{"compound": "C10H18Br2N4S2Sn", "space_group": "P-1", "method": "HSE06+D3(BJ)", "computed electronic band gap [eV]": 4.6}